Calculated properties

t-ZrO2:Ga (P42/nmc) with 12.5% Ga on the cation sublattice and 3.12% charge-compensating V_O on the O sublattice, epitaxially strained to the (001) plane of the polar phase at 0% biaxial strain, in its own lowest-energy orientation, single Zr28Ga4O62 SQS / r2SCAN+rVV10 (remark: the tetragonal cell is distorted, and is tetragonal only on average) / calculated density 5.895 g/cm3 / effective polar optical phonon frequency 259 cm⁻¹
tetragonal (P42/nmc) ZrO2 co-doped with 3.12 at.% Ca and 6.25 at.% Ta (cation basis), fully relaxed, single Zr29Ta2CaO64 SQS / r2SCAN+rVV10 / calculated density 6.290 g/cm3 / effective polar optical phonon frequency 204 cm⁻¹
amorphous-phase Mo2C, spin-restricted / r2SCAN meta-GGA (remark: not checked against measurements; a learned potential made the glass) / ρ_m 9.02 g/cm3 / density of states at the Fermi level 0.53 states/(eV atom)
Ba-substituted polar orthorhombic Hf0.5Zr0.5O2 with Ba on 3.12% of cation sites and 1.56% of the O sites vacant to compensate it, (111) layer biaxially strained by -1%, one Zr16Hf15BaO63 quasirandom cell, no configurational averaging / r2SCAN+rVV10 / calculated density 8.205 g/cm3 / effective polar optical phonon frequency 310 cm⁻¹
Mg-doped monoclinic Hf0.5Zr0.5O2 (P21/c) with Mg on 3.12% of cation sites and charge-compensating vacancies on 1.56% of O sites, epitaxially strained to the (001) plane of the polar phase at -3% biaxial strain, in its own lowest-energy orientation, single Zr16Hf15MgO63 SQS / r2SCAN+rVV10 / calculated density 8.075 g/cm3 / effective polar optical phonon frequency 373 cm⁻¹
IrSi [Pnma], site-exchange disorder, degree of long-range order η = 0.50, 1 for perfect order, 0 for a random alloy / DFT (PBEsol) (remark: the lattice partly rebuilt itself on relaxing; a cell changed shape, which a film might not allow; not fully relaxed) / theoretical density 12.5 g/cm3 / ΔV/V_0 vs. the defect-free crystal with equal site count (uncertainty ≥ 0.5 percentage points) 4.3 %
wurtzite AlN with Lu on 16.7% of the cation sites, (0001) film at -1% biaxial strain, one quasi-random Al40Lu8N48 cell / r2SCAN+rVV10 / calculated density 4.908 g/cm3 / effective IR-active phonon frequency for E ⊥ c 638 cm⁻¹ / c-axis effective polar phonon wavenumber 561 cm⁻¹
Al3Nb [I4/mmm], randomly placed Al atoms on Nb sites, D022 structure, 6.2 per 100 lattice sites, or 25% of the Nb sites / DFT (PBEsol) / theoretical density 4.11 g/cm3 / ΔV/V_0 vs. the defect-free crystal with equal site count (uncertainty ≥ 0.5 percentage points) 1.4 %
monoclinic (P21/c) ZrO2 with Be on 3.12% of the cation sites and compensating vacancies on 1.56% of the O sites, clamped to the polar phase's (001) plane at 0% biaxial strain, in its own lowest orientation, one quasi-random Zr31BeO63 cell / r2SCAN+rVV10 / calculated density 5.717 g/cm3 / effective polar optical phonon frequency 348 cm⁻¹
polar orthorhombic (space group No. 29) Hf0.5Zr0.5O2 co-substituted with Al (6.25% of cation sites) and Ga (6.25% of cation sites) plus compensating O-site vacancies (3.12% of O sites), fully relaxed, single Hf14Zr14Al2Ga2O62 SQS / r2SCAN+rVV10 (remark: the polar phase is strongly distorted) / calculated density 7.755 g/cm3 / effective polar optical phonon frequency 291 cm⁻¹
amorphous Ru20Al80, melt-quenched / DFT (PBEsol) (remark: a learned potential made the glass) / mass per unit volume 4.43 g/cm3
Y-substituted polar orthorhombic Hf0.5Zr0.5O2 with Y on 6.25% of cation sites and 1.56% of the O sites vacant to compensate it, (111) layer biaxially strained by 0%, one Hf15Zr15Y2O63 quasirandom cell, no configurational averaging / r2SCAN+rVV10 / calculated density 8.013 g/cm3 / effective polar optical phonon frequency 303 cm⁻¹